Q: What does HSE06-D3(BJ)//r2SCAN+rVV10 give for bis(ethylbenzene)molybdenum adsorbed on (101) surface of α-cristobalite SiO₂ with an areal chlorine density of 4.9 nm⁻² (1.63 nm² cell) (remark: not checked against measurements)?
A: The energy of molecular adsorption, with negative values meaning bound is -0.74 eV.

Q: What does rev-vdW-DF2//r2SCAN+rVV10 give for HfCl4 adsorbed on a full inhibitor layer of octylphosphonic acid (bound by OctPO3H2 + OH* → PC8H17O3* + H* + H2O; 5.0 per nm²) on amorphous HfO₂ surface bearing 6.7 OH groups per nm² (1.19 nm² cell) (remark: not checked against measurements; one patch of a glass that a learned potential made; the reference layer relaxed to a lower form)?
A: The energy of molecular adsorption, with negative values meaning bound is -0.32 eV.

Task: estimate the optB88-vdW//r2SCAN+rVV10 result for (ethylcyclopentadienyl)(pyrrolyl)ruthenium adsorbed on a full inhibitor layer of bis(dimethylamino)dimethylsilane (bound by SiMe2(NMe2)2 → SiC4H12N* + C2H6N*; 1.1 per nm²), less one molecule per cell, on pristine TiN(100) (1.78 nm² cell) (remark: not checked against measurements).
Answer: energy of molecular adsorption, with negative values meaning bound -2.69 eV

Task: estimate the rev-vdW-DF2//r2SCAN+rVV10 result for H2 adsorbed on amorphous Al₂O₃ (7.2 OH per nm²) after chemisorption of (ethylcyclopentadienyl)(dimethylpentadienyl)ruthenium as O-Ru(EtCp)* at O-H* sites with release of Hdmpd (1.11 nm² cell) (remark: not checked against measurements; a bond of the adsorbed molecule is much longer than in the gas; one patch of a glass that a learned potential made; the slab has a lower form).
Answer: energy of molecular adsorption, with negative values meaning bound -0.15 eV